DFT results

Crystal; Space group; Functional; Result
CdTl2K2F6; C2/m, monoclinic; r²SCAN; "effective electron mass in the b direction 0.64 m0; electron effective mass along a direction 2° from [100] 0.65 m0; me* at 2° from the ab-plane normal 0.80 m0"
SnGa3Ni4La2; P-4m2, tetragonal; r²SCAN; "average QTAIM charge of La 1.53 e; average QTAIM charge of Ni -0.62 e; average QTAIM charge of Ga -0.15 e; average QTAIM charge of Sn -0.12 e"